KLiBi2O6 (potassium lithium bismuth oxide) (R32) by MACE-MPA-0 (machine-learned potential) (remark: doubtful: the cell and its end members may not have kept one structure) → mixing energy relative to LiBiO3 and KBiO3 in the R-3c structure 57.46 meV/atom